DFT results

crystal, case, functional, remark, log10(k_f/s⁻¹) at 200 °C, log10(k_f/s⁻¹) at 300 °C, log10(k_f/s⁻¹) at 400 °C
elementary step SiH(CH3)3* ⟶ Si(CH3)3* + H* on an Ir(111) surface precovered with hexafluoroacetylacetonate at 1.9 nm⁻², "1.61 nm² cell, hfac: hexafluoroacetylacetonate", harmonic transition-state theory on RPBE//rev-vdW-DF2, "may be too fast, as any rise to the separated fragments isn't counted; the reactant is unbound in this method, so this means little", 10.9, 11.1, 11.3
Ru(dmbd)(CO)3* → Ru(CO)3* + dmbd* step on a ruthenium(0001) surface precovered with 3.8 CO per nm², "1.59 nm² cell, dmbd: 2,3-dimethylbutadiene", harmonic transition-state theory on optB88-vdW//rev-vdW-DF2, "the same calculation in rev-vdW-DF2 missed its lab check on clean surfaces' barriers; a ligand is bound by another atom than usual; an adsorbed state may be short-lived; the barrier may be far too high, as the top wasn't joined to the reactant; no saddle, as the path falls straight to the products; may be too fast, as any rise to the separated fragments isn't counted", 5.9, 7.3, 8.2